compound	case	method	remark	core-level O 1s binding energy (from the vacuum level of the adsorbate-free surface, calibrated to one measured line) [eV]	core-level O 1s binding-energy shift (relative to the substrate's own line) [eV]
low-cristobalite SiO₂ (101) facet terminated by single silanols at 4.9/nm²	O atom (in CH4AlO; bonded to H and Al; accepting an H bond from O) of the adsorbed product of the step O-AlMe2* + H2O → O-AlMe(OH)* + CH4 (earlier: AlMe3 monomer binds at O-H and loses Me as CH4), coverage 0.61 × 10¹⁴ cm⁻²	PBEsol ΔSCF on r2SCAN+rVV10 geometries	its lab check passed, but had no case like this; the product may have lower forms	537.74	-0.21